Calculated properties

[r2SCAN] Sr-Ca-La compound Sr2Ca6La in P-6m2, #187: states at the Fermi level per eV per atom of its element (Sr 4d) = 0.67, states at the Fermi level per eV per atom of its element (Ca 3d) = 0.43, states at the Fermi level per eV per atom of its element (La 5d) = 0.60, states at the Fermi level per eV per atom of its element (La 4f) = 0.054
[r2SCAN] Sr2Ni3GaGe4 (strontium nickel gallium germanide) in P-4m2, #115: states at the Fermi level per eV per atom of its element (Sr 4d) = 0.30, states at the Fermi level per eV per atom of its element (Ni 3d) = 0.53, states at the Fermi level per eV per atom of its element (Ga 4s) = 0.039, states at the Fermi level per eV per atom of its element (Ga 4p) = 0.14, states at the Fermi level per eV per atom of its element (Ge 4s) = 0.042, states at the Fermi level per eV per atom of its element (Ge 4p) = 0.35